Calculated properties

At the RPBE on r²SCAN geometries level, one impact of a neutral 15 eV Ar atom on chlorinated monoclinic HfO₂(1̄11) bearing 2.3 terminal Cl/nm² and 6.9 μ-Cl/nm² (incident along the normal, aimed at a point 0.1 Å from the highest Hf atom, on a line that passes 0.10 Å from Hf at the top and 1.27 Å from O 1.5 Å below the top, slab at 0 K, at the moment of the greatest force on the projectile) (remark: not checked against measurements; one trajectory, not a mean) shows a relative potential energy (reference: substrate at rest, projectile far from the surface) of 11.25 eV.
At the r²SCAN on r²SCAN+rVV10 geometries level, an F atom (bonded to C, and to Ti of the surface; one of 2 alike) of intact adsorbed CF2 on clean (100) surface of TiN (coverage 0.86 per nm²) shows a Bader charge on F in the ground state of -0.68 e, a q_Bader(F) with the core hole (hole charge included) of -0.01 e and a change in adsorbate Bader electron population from the ground state to the core-hole state (overestimates electron transfer) of 0.56.
According to optB88-vdW//rev-vdW-DF2, the reaction Rh(EtCp)(cod)* → Rh(cyclo[CH2CH2CHCHCH2CHCHCH])(EtCp)* + H* on Rh(211) precovered with 7.9 NH per nm² (1.78 nm² cell, cod: 1,5-cyclooctadiene) (remark: the same calculation in rev-vdW-DF2 missed its lab check on clean surfaces' barriers; any barrier to entering the layer is left out) has a transition-state energy referenced to the vapor-phase reactant of -0.07 eV.
At the r²SCAN+rVV10 level, the reaction O-H* + W(NtBu)2(NMe2)2 → O-W(NtBu)(NHtBu)(NMe2)2* (addition across a double bond) on α-cristobalite SiO2(101) with 4.9 single silanols per nm² (1.63 nm² cell) shows a computed pre-reaction bandgap of the thin slab with surface states included of 6.71 eV and a computed thin-slab band gap including surface states with the products adsorbed of 3.29 eV.
At the DFT-r2SCAN level, an In atom (neighbours O at 2.00, 2.05 and 2.23 Å; nearest metal In at 3.07 Å; 2.52 Å from the defect) with the most spin in its sphere at an O vacancy holding one H (charge 0; as H on metal; the missing O was bonded to 1 In and 3 Zn; nearest metals Zn at 1.9 Å, Zn at 2.1 Å, Zn at 2.3 Å, In at 2.5 Å and Ga at 3.7 Å) in amorphous phase of InGaZnO₄ (270 K/ps quench) (remark: not checked against measurements; a learned potential made the glass; the structure isn't a minimum in HSE06; this method's Ga and In couplings were 30 to 70% too small in two measured radicals; the isotropic part lacks core polarization; this form is never the stable one in HSE06) shows an isotropic hyperfine constant A_iso of ¹¹⁵In of 5340 MHz, a smallest-magnitude eigenvalue of the In-115 hyperfine matrix of 5234 MHz, an intermediate-magnitude principal value of the ¹¹⁵In hyperfine tensor of 5240 MHz and a ¹¹⁵In HFCC (largest-magnitude principal component) of 5545 MHz.
According to HSE06 ΔSCF on r²SCAN geometries, a fluorine atom occupying a nitrogen lattice site paired with a magnesium atom occupying a gallium lattice site (F_{N}–Mg_{Ga}) in GaN (charge -1, atom: N with 3 Ga at 1.88 to 1.92 Å and 1 Mg at 2.02 Å, 2.0 Å from the defect) (remark: such values missed their lab check) has a N 1s core-level binding energy shift from the defect-free crystal of -1.17 eV.
According to r²SCAN+rVV10, a loss peak (mostly the umbrella of CH3 bonded to C; the lower in wavenumber of 2 such) in the infrared difference spectrum (after less before, reacting groups only, field normal to the surface, 20 cm-1 line width) of the step Et* + H* → C2H6 (earlier: C2H6 dissociates at a bond to H) on bare molybdenum (110) substrate (1.1 nm² cell) (remark: not checked against measurements; the product may have lower forms) has an IIR lost per cell (one line of equal height) of 3.4 km/mol.
At the DFT-HSE06 level, a boron atom occupying a magnesium lattice site paired with a fluorine atom occupying an oxygen lattice site (B_{Mg}–F_{O}) in MgO (charge +1, spin 1/2, about Cs symmetry, nucleus: Mg with 6 O at 2.04 to 2.11 Å and 1 B at 2.54 Å, 2.54 Å from the atom with the most spin, mean of 2 alike) (remark: the isotropic part lacks core polarization) shows a ²⁵Mg A-tensor eigenvalue closest to zero of -3.66 MHz, an intermediate-magnitude principal value of the ²⁵Mg hyperfine tensor of -3.72 MHz and a ²⁵Mg HFC principal component Aii (largest in magnitude) of -4.16 MHz.
According to r²SCAN+rVV10, the etch step H(g) → H (on its neighbour Si), with the surface's Si-Si parted (the first reaction of H• near the Si-Si back bond of (*GeCl)(*Si)2SiCl) on Cl-terminated Si₀.₅Ge₀.₅(100)-(2×1) surface with one Cl per dimer atom (near the site: one Si atom starts bonded to Si at 2.36, Si at 2.36, Si at 2.39, Ge at 2.41 Å, 1.22 nm² cell) (remark: not checked against measurements; one random arrangement of the alloy) has a pre-reaction adsorption energy, negative for a bound state of -0.07 eV and a reaction energy referenced to the separated reactants of -1.03 eV.
According to r²SCAN ΔSCF on r²SCAN+rVV10 geometries, a surface Si atom (bonded to Si and 3 Ti, and to N of the adsorbate; 0.1 Å above the adsorbate-free surface's top heavy atom) beside intact adsorbed SiH2(NHtBu)2 on clean C54 TiSi₂(001) surface (coverage 0.64 per nm²) (remark: its lab check passed, but had no case like this; the thin slab distorts; the surface is metastable, as it has a lower form; at best metastable, as a reacted form is lower) has a BE(Si 2p3/2) relative to the Fermi edge with single-line experimental calibration of 99.53 eV, an EB(Si 2p3/2) − EB(substrate Si 2p3/2) of 0.56 eV, a Si 2p3/2 initial-state shift vs. the substrate line of 0.57 eV and a core-hole screening contribution to the Si 2p3/2 BE shift relative to the substrate signal of -0.01 eV.
According to HSE06 on r²SCAN geometries, an O atom (neighbours Ga at 1.89 Å (which has 4 O), Ga at 1.91 Å (4 O), Ga at 2.01 Å (5 O); 1.68 Å from the defect) at an O vacancy (charge +2; the missing O was bonded to 3 Ga; nearest metals Ga at 1.6 Å, Ga at 2.0 Å, Ga at 2.1 Å, Ga at 3.6 Å and Ga at 3.6 Å) in Ga₂O₃ in the amorphous state (remark: such values missed their lab check; a learned potential made the glass; includes a lasting rearrangement of the glass) has a NQCC C_Q for ¹⁷O of 6.59 MHz and an EFG tensor asymmetry of 0.37.
At the HSE06 on r²SCAN+rVV10 geometries level, tetragonal (P42/nmc) HfO2 with Y on 6.25% of the cation sites and compensating vacancies on 1.56% of the O sites (clamped to the polar phase's (001) plane at +2% biaxial strain, in its own lowest orientation, one quasi-random Hf30Y2O63 cell) (remark: not checked against measurements; the tetragonal cell is distorted, and is tetragonal only on average) shows a HOMO energy relative to the polar Pca2_1 film, anion-aligned of -0.02 eV and a CBO with respect to the polar Pca21 film, aligned at the anions of 1.05 eV.
According to a mean-field microkinetic model on optB88-vdW//rev-vdW-DF2 (worse than guessing on published processes), thermal ALD of IrSi on Si-terminated IrSi(011) (axes b < a < c) from Ir(Me-amd)(CO)2, then Si2H6 (doses: 10 Pa for 2 s then 100 Pa for 10 s, with 5 s purges, Me-amd: N,N'-dimethylacetamidinate) (remark: this model missed its lab check; growth from the precursor alone may be false; the precursor already loosens a ligand as it lands; the model has no sink for the precursor's carbon, so any that stays limits growth; self-limited growth, off the film's composition, with solid Si3N4 favoured; growth that counts as self-limited may still rise with the dose) has a net growth per cycle (GPC) of Ir at 200 °C of 1.4 atoms/nm² and a net growth per cycle (GPC) of Si at 200 °C of 2.4 atoms/nm².
At the rev-vdW-DF2 on r²SCAN+rVV10 geometries level, the reaction Ge-Se + HCl → Ge-Cl + H-Se of one molecule with one Ge-Se bond in GeSe₂ in the amorphous state (at the bond with the lowest transition state found) (remark: barely checked against measurements; a learned potential made the glass; probably about 0.2 eV too low, to judge by coupled cluster on molecules) shows an ETS − E(lowest state of the molecule beside the bond) of 0.57 eV.
According to DFT-r2SCAN, Ru-site Ti at the commensurate RuAl(110)/TiN(111) heterointerface, N-terminated on the TiN side (substituting for Ru 0.6 Å from the interface plane, one solute atom per 1.64 nm², matched at 13:21 surface cells, rotated by 11.3°, TiN strained by 1.7% and -1.2%) (remark: not checked against measurements; an idealized interface, with no sites tried inside the TiN) has an energy of the segregated solute minus that of the solute on a substitutional site in bulk RuAl of -2.50 eV.
According to RPBE//rev-vdW-DF2, HCOOH(ads) → HCOO(ads) + H(ads) on Ru(0001) at an O precoverage of 9.8 nm⁻² (1.02 nm² cell) (remark: not checked against measurements) has a ΔE of reaction with adsorbates at infinite separation of -0.13 eV.